Q: What does MACE-MPA-0 (machine-learned potential) give for Au2AsPS8 (space group P-4)?
A: The bulk modulus is 17 GPa.

Task: estimate the PBEsol+U result for Sr3CdO4 (space group Pm-3m).
Answer: bulk modulus 101 GPa

Q: What does PET-OMat-S (machine-learned potential) give for Sn5SSe3Te (space group R3m)?
A: The bulk modulus is 33 GPa.

Task: estimate the rigid-ion Morse (force field) result for Sr2MnO3 (space group C2/c) (remark: not the ground state).
Answer: bulk modulus 63 GPa

Task: estimate the MACE-MPA-0 (machine-learned potential) result for Ta5WCo4 (space group P4/mmm) (on the lattice of Ta5WMo4).
Answer: bulk modulus 115 GPa

Task: estimate the r²SCAN result for Sc3TiSn2N2 (space group P3m1).
Answer: bulk modulus 125 GPa

Task: estimate the GGA-PBEsol result for W2Pd3Pt3 (space group C222).
Answer: bulk modulus 291 GPa

Q: What does MACE-MPA-0 (machine-learned potential) give for Al4BP5 (space group I-4m2) (at the lattice parameters of Ga4BP5)?
A: The bulk modulus is 99 GPa.